[RPBE on rescaled r2SCAN geometries] TiC in Fm-3m, S trapped at a vacancy of Ti (remark: not checked against measurements; the lowest interstitial has a host atom off its site, which may take a high barrier to reach; in the undisturbed crystal it would dissolve less, bind to vacancies much more strongly and perhaps move faster; the lone vacancy reconstructs, with host C displaced off the lattice sites): common logarithm of the vacancy content per matrix atom that puts half of the S in S–vacancy complexes at 100 °C = -41.6, common logarithm of the vacancy content per matrix atom that puts half of the S in S–vacancy complexes at 400 °C = -22.7, common logarithm of the vacancy content per matrix atom that puts half of the S in S–vacancy complexes at 800 °C = -13.9
[r²SCAN] cubic AuAl2 in Fm-3m, S trapped at a vacancy of Al (remark: not checked against measurements; the lowest interstitial has a host atom off its site, which may take a high barrier to reach; in the undisturbed crystal it would dissolve less, bind to vacancies more strongly and perhaps move faster): common logarithm of the vacancy content per matrix atom that puts half of the S in S–vacancy complexes at 100 °C = -26.7, common logarithm of the vacancy content per matrix atom that puts half of the S in S–vacancy complexes at 400 °C = -14.8, common logarithm of the vacancy content per matrix atom that puts half of the S in S–vacancy complexes at 800 °C = -9.3